Sc3WO7 (C2221), (110) face, top layer a half layer of O, then 2 O, 2 Sc, 2 Sc, 2 O, 2 O and 2 O, from the bulk band edges / r2SCAN+U / IP: 5.30 eV
CaIrF6 (R-3), Ca–Ir exchange defect, charge: 0 / r2SCAN meta-GGA / ΔE for site exchange of a nearby atom pair: 2.70 eV
Sn5Se6 (C2/m), (001) face, top layer a half layer of Sn, then Se / r2SCAN+rVV10 / surface energy γ: 0.33 J/m2
YCrI6 (C2) / r2SCAN+U+rVV10 / monolayer ionization energy: 6.49 eV / χ (monolayer): 4.98 eV / single-layer total magnetization: 3 μB per formula unit / vertical distance between the top and bottom atoms of a layer: 3.31 Å / repeat distance per layer in the bulk: 6.81 Å / shortest interlayer contact distance d_min: 4.13 Å